Rb4In2S5 (P-1)
functional: r2SCAN+rVV10
vibrational Helmholtz free energy at 50 K: 24 meV/atom
vibrational Helmholtz free energy at 100 K: 17 meV/atom
vibrational Helmholtz free energy at 200 K: -10 meV/atom
vibrational Helmholtz free energy at 298 K: -48 meV/atom
vibrational Helmholtz free energy at 600 K: -209 meV/atom
vibrational Helmholtz free energy at 1000 K: -481 meV/atom

SrPd3O4 (Pm-3n)
functional: DFT-r2SCAN
vibrational Helmholtz free energy at 50 K: 58 meV/atom
vibrational Helmholtz free energy at 100 K: 57 meV/atom
vibrational Helmholtz free energy at 200 K: 47 meV/atom
vibrational Helmholtz free energy at 298 K: 29 meV/atom
vibrational Helmholtz free energy at 600 K: -64 meV/atom
vibrational Helmholtz free energy at 1000 K: -243 meV/atom

barium gadolinium niobate (I4/m)
functional: DFT-r2SCAN
vibrational Helmholtz free energy at 50 K: 50 meV/atom
vibrational Helmholtz free energy at 100 K: 46 meV/atom
vibrational Helmholtz free energy at 200 K: 32 meV/atom
vibrational Helmholtz free energy at 298 K: 8 meV/atom
vibrational Helmholtz free energy at 600 K: -104 meV/atom
vibrational Helmholtz free energy at 1000 K: -310 meV/atom

BaB5O7F3 (Cmc2_1)
functional: DFT-r2SCAN
vibrational Helmholtz free energy at 50 K: 113 meV/atom
vibrational Helmholtz free energy at 100 K: 111 meV/atom
vibrational Helmholtz free energy at 200 K: 104 meV/atom
vibrational Helmholtz free energy at 298 K: 92 meV/atom
vibrational Helmholtz free energy at 600 K: 27 meV/atom
vibrational Helmholtz free energy at 1000 K: -107 meV/atom